Calculated properties

ScNi5Ga7 (space group Imm2, No. 44) | HISS (remark: doubtful: the average over energy may be far from the value at the Fermi level itself, and can even change the other way) | density of states within about 0.4 eV of the Fermi level 0.312 states/eV per atom
GeTe (space group R-3m), sheet, 2 layers | rVV10 | ionization energy 4.49 eV